* InGaZnO₄ [#10], Hᵢ–Oᵢ complex, ordered-cation model, ground-state structure for each q: HSE (remark: not checked against measurements) relaxation volume in charge state -1 with the Fermi level at the valence band maximum 13.3 Å^3, relaxation volume of the defect with charge -1, electron chemical potential at the CBM 9.6 Å^3, slope of defect formation energy vs. (001) biaxial tensile strain, charge state -1, Fermi level at VBM -247 meV/%, slope of defect formation energy vs. tensile strain, uniaxial stress along [100], charge -1, Fermi level at the valence band edge -66 meV/%
* monoclinic HfO₂, V_{O}–V_{O} complex, most favourable atomic arrangement for each defect charge: DD-r2SCAN (remark: the pair may not be bound; not checked against measurements) relaxation volume in charge state +3 with the Fermi level at the valence band maximum -1.6 Å^3, relaxation volume of the defect with charge +3, electron chemical potential at the CBM 2.2 Å^3
* diamond cubic Si [Fd-3m], vacancy of Si next to interstitial Cl, in its lowest form at each charge: HSE relaxation volume in charge state +2 with the Fermi level at the valence band maximum 11.0 Å^3, relaxation volume of the defect with charge +2, electron chemical potential at the CBM 5.3 Å^3, (dE_f/dε_∥)_min over orientations, (001) biaxial strain, tension positive, q = +2, E_F = E_VBM -97 meV/%, largest (most positive) strain derivative of the formation energy among defect orientations, (001) biaxial tension, charge state +2, Fermi level at the valence band maximum -59 meV/%, minimum ∂E_form/∂ε over orientations, uniaxial tension along [110] with lateral relaxation, charge state +2, Fermi level at E_v -46 meV/%, max ∂E_form/∂ε for [110] uniaxial stress, tension positive, maximum taken over orientations, charge state q = +2, ε_F = VBM -9 meV/%
* C54 TiSi₂ [#70], Si_{Ti}: GGA-PBEsol (remark: not checked against measurements) relaxation volume -0.2 Å^3, slope of the defect formation energy versus biaxial strain in the (001) plane (tensile positive) 54 meV/%, dE_f/dε (uniaxial stress ∥ [100], tensile ε > 0) 44 meV/%
* 3C-SiC, N_{C}–V_{C} complex, most favourable atomic arrangement for each defect charge: HSE (remark: not checked against measurements) defect relaxation volume for q = 0 -2.9 Å^3, min. slope of formation energy vs. (001) biaxial tensile strain across orientational variants of the defect, charge 0 31 meV/%, maximum dE_f/dε over defect orientations for biaxial tensile strain in the (001) plane, charge state 0 67 meV/%, lowest slope of formation energy vs. tensile strain among defect orientations, uniaxial stress along [110], charge 0 -102 meV/%, strain derivative of the defect formation energy for uniaxial stress along [110] (tensile strain positive), charge state 0, maximum over defect orientations 173 meV/%
* anatase TiO2 [I41/amd], Cu on Ti's site, in its lowest form at each charge: r²SCAN (remark: not checked against measurements) relaxation volume in charge state -2 with the Fermi level at the valence band maximum 2.2 Å^3, relaxation volume of the defect with charge -2, electron chemical potential at the CBM 3.3 Å^3
* w-AlN, Si_{Al}–V_{Al} complex, most favourable atomic arrangement for each defect charge: r²SCAN (remark: not checked against measurements) relaxation volume in charge state -2 with the Fermi level at the valence band maximum 1.5 Å^3, relaxation volume of the defect with charge -2, electron chemical potential at the CBM -12.0 Å^3, slope of defect formation energy vs. (001) biaxial tensile strain, charge state -2, Fermi level at VBM -301 meV/%, minimum ∂E_form/∂ε over orientations, uniaxial tension along [100] with lateral relaxation, charge state -2, Fermi level at E_v -126 meV/%, max ∂E_form/∂ε for [100] uniaxial stress, tension positive, maximum taken over orientations, charge state q = -2, ε_F = VBM -96 meV/%
* tetragonal GeO₂, V_{O}–V_{O} complex, most favourable atomic arrangement for each defect charge: r²SCAN (remark: not checked against measurements) relaxation volume in charge state +2 with the Fermi level at the valence band maximum 3.6 Å^3, relaxation volume of the defect with charge +2, electron chemical potential at the CBM 20.1 Å^3, slope of defect formation energy vs. (001) biaxial tensile strain, charge state +2, Fermi level at VBM -207 meV/%, slope of defect formation energy vs. tensile strain, uniaxial stress along [100], charge +2, Fermi level at the valence band edge -55 meV/%
* diamond-cubic Ge [Fd-3m], interstitial F, in the lowest form on its migration path: HSE (remark: the same calculation in r2SCAN missed its lab check) relaxation volume in charge state -1 with the Fermi level at the valence band maximum 6.2 Å^3, relaxation volume of the defect with charge -1, electron chemical potential at the CBM -2.0 Å^3
* m-ZrO₂, C_{O}–V_{O} complex, most favourable atomic arrangement for each defect charge: DD-r2SCAN (remark: not checked against measurements) defect relaxation volume for q = 0 6.2 Å^3, rate of change of formation energy with (001) in-plane biaxial tensile strain at charge 0 -42 meV/%, ∂E_form/∂ε for [100] uniaxial loading with free lateral relaxation, tensile strain positive, charge 0 -47 meV/%
* hexagonal GaN, V_{Ga}–Fᵢ complex, most favourable atomic arrangement for each defect charge: r²SCAN (remark: not checked against measurements) relaxation volume in charge state -2 with the Fermi level at the valence band maximum 7.9 Å^3, relaxation volume of the defect with charge -2, electron chemical potential at the CBM -3.5 Å^3, slope of defect formation energy vs. (001) biaxial tensile strain, charge state -2, Fermi level at VBM -122 meV/%, minimum ∂E_form/∂ε over orientations, uniaxial tension along [100] with lateral relaxation, charge state -2, Fermi level at E_v -53 meV/%, max ∂E_form/∂ε for [100] uniaxial stress, tension positive, maximum taken over orientations, charge state q = -2, ε_F = VBM -18 meV/%
* beta-Si₃N₄, Pd_{Si}, most favourable atomic arrangement for each defect charge: HSE (remark: the spin is unsure; not checked against measurements) relaxation volume in charge state -1 with the Fermi level at the valence band maximum 11.7 Å^3, relaxation volume of the defect with charge -1, electron chemical potential at the CBM 9.5 Å^3